At the r2SCAN+rVV10 level, the (010) surface of Pbcn HfO2 (with water at a chemical potential of -1.0 eV from a free molecule's energy at 0 K, lowest termination found) (remark: not checked against measurements) shows a water coverage of 7.8 H2O per nm².